At the r²SCAN on r²SCAN+rVV10 geometries level, an S atom (in F3S; bonded to 3 F, and to Ge of the surface) of reacted SF6 (split into F3S (on Ge), F (on Ge) and 2 × F (on Si)) on bare Si0.5Ge0.5(100), with buckled dimers (p(2×2)) (coverage 0.82 per nm²) (remark: one random arrangement of the alloy; other products may be lower; less sure, as electrons probably drifted into a level that the hole pulls down) shows a Bader atomic charge q(S) in the core-hole final state, hole charge counted of 1.19 e and a core-hole-induced increase in the adsorbate's Bader electron count (overestimates CT) of 0.59.
According to r²SCAN on r²SCAN+rVV10 geometries, an S atom (bonded to 4 F) of intact adsorbed SF4 on amorphous HfO2 with 6.7 OH groups/nm² (surface concentration Γ = 0.84 nm⁻²) (remark: one small patch, and a learned potential made the glass) has a Bader charge on S in the ground state of 2.53 e.
At the r²SCAN level, a Nb atom occupying a W lattice site neighboring a W vacancy (NbW–VW) in 2H-WS2 (P63/mmc) (2H polytype, experimental lattice constants, charge state -1) shows a partial charge q from Bader analysis of one S atom 3.7 Å away from the defect center, the higher in signed value of 2 types there of -0.61 e, a QTAIM charge of a single W atom 4.1 Å away from the defect centre of 1.47 e, a Bader charge of one W atom 4.2 Å from the defect center (lower value of the 2 types at that distance) of 1.34 e, a partial charge q from Bader analysis of one W atom 4.2 Å away from the defect center, the higher in signed value of 2 types there of 1.46 e, a Bader charge of one W atom 4.7 Å from the defect center (lower value of the 2 types at that distance) of 1.34 e and a partial charge q from Bader analysis of one W atom 4.7 Å away from the defect center, the higher in signed value of 2 types there of 1.46 e.